compound; symmetry; case; theory; remark; energy of formation [eV/atom]
tetragonal FeSe; P4/nmm; two-dimensional crystal, 1L nanosheet; DFT (PBE); doubtful: it includes the strain energy of another functional's geometry; -0.25
triclinic Ge₂SnSiO₈; P-1; -; MACE-MPA-0 (machine-learned potential); -; -1.98
Zn6P3Br2Cl; P31m; -; PBEsol+D3(BJ); -; -0.26
hexagonal Ca₄Sb₂Se; P-6m2; -; DFT (PBE); doubtful: it includes the strain energy of another functional's geometry; -1.17
Ge2C3Si3; P3m1; -; rev-vdW-DF2; -; 0.24
orthorhombic WMoIrCu₅; Amm2; -; DFT (PBEsol); -; 0.24
triclinic Cd₅Hg₃SSeTe₆; P1; -; DFT (r2SCAN); -; -0.45
hexagonal ZrSe₂; P6₃/mmc; two-dimensional crystal, 1L nanosheet; PET-MAD-S 1.6 (machine-learned potential); doubtful: it includes the strain energy of another functional's geometry; -1.40
monoclinic ZnGeO₃; C2/m; -; PBE+D3(BJ); -; -1.51
BiSbSeTe2; R3m; sheet, 1 layer; PBE+D3; -; -0.15
orthorhombic Zn₃CdTe₂Se₂; Fmm2; -; DFT (PBE); -; -0.55
orthorhombic ordered Sn₀.₅Si₀.₅O₂; Cmmm; -; DFT (r2SCAN); -; -2.23
Pt3SSe5; P31m; -; DFT (PBE); doubtful: it includes the strain energy of another functional's geometry; -0.35
monoclinic Sn₂SiGe₃N₈; Pm; -; DFT (PBEsol); -; -0.10
tetragonal Li₂Mg; I4/mmm; -; DFT (r2SCAN); doubtful: it includes the strain energy of another functional's geometry; -0.03
monoclinic NbWS₄; Cm; two-dimensional crystal, 1L nanosheet; PBE+D3(BJ); -; -0.95